Simulation summary

Task: estimate the GAM result for Mg4CuIn (010) (C2/c) (12.4 Å film).
Answer: workfunction 3.63 eV

Q: What does PBEsol give for the (10-10) surface of Sc3Ru2NiSn3 (P-62m) (19.2 Å film)?
A: The workfunction is 3.98 eV.

Q: What does r2SCAN give for Hf3Co2NiSi3 (11-20) (P3m1) (5.9 Å film)?
A: The workfunction is 4.14 eV.

Q: What does PBEsol give for Ni4Cu3Al (100) (I4/mmm) (3.6 Å film)?
A: The workfunction is 4.95 eV.

Q: What does HISS give for Co3NiCu2 (11-20) (P-6m2) (4.9 Å film)?
A: The workfunction is 4.32 eV.

Task: estimate the HSE06 result for Pd3AuSn6 (11-20) (R-3m) (6.6 Å film).
Answer: workfunction 4.38 eV

Q: What does r²SCAN+SOC give for PtAg (10-11) (P-3m1) (9.3 Å film)?
A: The workfunction is 4.62 eV.

Q: What does rVV10 give for a freestanding sheet of WMo3ReS10 (Cm) (1 layer)?
A: The workfunction is 4.33 eV.

Q: What does v2-sregTM give for the (0001) surface of Pt2In3 (P-3m1) (11.1 Å film) (remark: doubtful)?
A: The workfunction is 4.16 eV.

Q: What does rev-vdW-DF2+SOC give for a freestanding sheet of VS2 (vanadium(IV) sulfide) (Cmce) (1 layer)?
A: The workfunction is 6.12 eV.

Q: What does PBEsol give for a (001) film of Sc5Si2Te2 (about 11 Å thick (on the ordered crystal's own axes), with La for the outermost Sc)?
A: The workfunction is 2.37 eV.

Task: estimate the rMS-RPBEl result for a (100) thin film of CoSe2 (cobalt diselenide) (about 9 Å thick, with Te for the outermost Se).
Answer: workfunction 4.55 eV